First-principles data

[LAK on r2SCAN geometries] glassy InGaZnO4, Zn atom (bonded to 4 O and 1 H; to 4 O without the defect; 2.01 Å from the defect) at interstitial H (charge -1; as H on metal; nearest metals Ga at 1.6 Å, Zn at 2.0 Å, Ga at 2.8 Å, In at 3.0 Å and Ga at 3.3 Å) (remark: such values missed their lab check; a learned potential made the glass; usually not the lowest form at this charge; includes a lasting rearrangement of the glass): nuclear quadrupole coupling constant C_Q of ⁶⁷Zn = -27.8 MHz
[PBEsol ΔSCF on r2SCAN+rVV10 geometries] α-cristobalite SiO2(101) with 4.9 single silanols per nm², O atom (in C2H7HfO3Zn; bonded to Zn and Hf; accepting an H bond from O) of the adsorbed product of the step Hf-O-H* + ZnEt2 → Hf-O-ZnEt* + C2H6 (earlier: HfCl4 binds at O-H and loses Cl as HCl, then H2O replaces the grafted group's Cl with OH, releasing HCl (three times)), coverage 0.61 per nm² (remark: not checked against measurements; the product may have lower forms): O 1s CLS relative to O coordinated to 2 H in an isolated H2O molecule = -3.78 eV